DFT results

crystal  system  functional  remark  change in work of separation per antisite atom from the Rice–Wang model, antisite on the TiSi2 fracture surface, negative for embrittlement [eV]  change in work of separation normalized by interface area, antisite atom on the TiSi2 fracture surface [J m-2]
Si substituting for Ti at the coincidence interface of C54 TiSi2(001) with N-terminated wurtzite AlN(000-1)  1 antisite/0.79 nm², supercell matching 4:9 surface cells, rotation θ = 0.1°, ε(AlN) = 2.5%, 1.9%, with a < b < c  DFT-r2SCAN  this method missed its lab check; an idealized interface, with no sites tried inside the AlN; the fracture surfaces are metastable; may depend strongly on the coverage; the conductor would break within itself first  -1.48  -0.30